DFT results

* CdHgSr (P-6m2): r2SCAN states at Fermi level with spin-orbit coupling 0.61 per eV per atom
* Ac2PaRb3S6 (C2/m): r2SCAN+rVV10 states at Fermi level with spin-orbit coupling 0.59 per eV per atom
* Hf4AuC2As (P-6m2): r2SCAN states at Fermi level with spin-orbit coupling 0.41 per eV per atom
* La12Rh6Bi (Im-3): r2SCAN states at Fermi level with spin-orbit coupling 0.57 per eV per atom
* HfZrCoRh (F-43m): r2SCAN states at Fermi level with spin-orbit coupling 0.66 per eV per atom, cohesive energy with spin-orbit coupling 5.96 eV/atom
* Cu4F7Tl (Immm): r2SCAN states at Fermi level with spin-orbit coupling 0.39 per eV per atom
* F6Hg3Os (C2/m): r2SCAN+rVV10 states at Fermi level with spin-orbit coupling 0.10 per eV per atom
* IrNTi3 (Imma): r2SCAN states at Fermi level with spin-orbit coupling 0.35 per eV per atom, cohesive energy with spin-orbit coupling 6.34 eV/atom
* PtSeY2 (R-3m): r2SCAN states at Fermi level with spin-orbit coupling 0.57 per eV per atom
* Rh4Ta2Zn3 (C2/m): r2SCAN states at Fermi level with spin-orbit coupling 0.35 per eV per atom, cohesive energy with spin-orbit coupling 5.03 eV/atom
* Ba3Rh2Sn3 (Cmcm): r2SCAN states at Fermi level with spin-orbit coupling 0.68 per eV per atom
* Hf9W4S (P63/mmc): r2SCAN states at Fermi level with spin-orbit coupling 0.75 per eV per atom, cohesive energy with spin-orbit coupling 6.56 eV/atom